First-principles data

Compound; Space group; Functional; Cell volume per atom [Å³/atom]
AgNi₄Pt₅; P4/mmm; EAM (force field); 13.2
Pt₃HfSe₆Te₂; P3m1; SCAN+rVV10; 23.3